Simulation summary

α-cristobalite SiO2(101) with 4.9 OCH3 per 100 Å², etch step (*O)3Si(OCH3) + HCl(g) → (*O)3SiCl + CH3OH(g) (HCl replacing OCH3), 1.63 nm² surface cell by rev-vdW-DF2//r2SCAN+rVV10 (remark: not checked against measurements) -> E_ads = E(surface + reactant) − E(surface) − E(reactant) -0.33 eV, net energy change from isolated reactants to isolated products 0.29 eV, reaction energy ΔE at the most favourable site found (isolated reactants to isolated products) 0.21 eV, energy of reaction from infinitely separated reactants to surface-bound products prior to desorption -0.07 eV, desorption energy E_des of the volatile product 0.35 eV